formula & space group & case & theory & remark & energy relative to the P-6m2 order with 33% unlike pairs [meV/atom] \\
\hline
Ga$_2$TeSe & P$\bar{6}$m2 & P$\bar{6}$m2 ordered phase, 0% dissimilar pairs & MS1 & doubtful: it includes the strain energy of another functional's geometry & 0.124 \\
In2TeSe & P-6m2 & P-6m2 order with 0% unlike pairs & HSE06+D3 & - & 0.021 \\